Computed values

## Li2SrGeO4 (P3121)
r2SCAN results
V/N: 12 Å^3/atom

## Nb3Mo4Cr (P4/mmm)
r2SCAN results
V/N: 16 Å^3/atom

## Au2Ge (C2/m)
r2SCAN results
V/N: 19 Å^3/atom

## CaLaCo (P-3m1)
r2SCAN results
V/N: 32 Å^3/atom

## Rb5CuO2Te (P4/mmm)
r2SCAN+rVV10 results
V/N: 32 Å^3/atom

## Sr7Os4O19 (C2/m)
r2SCAN results
V/N: 13 Å^3/atom

## Pu2BrCl4 (R-3m)
r2SCAN+U results
V/N: 30 Å^3/atom

## W2AlB2 (P4/mbm)
r2SCAN results
V/N: 11 Å^3/atom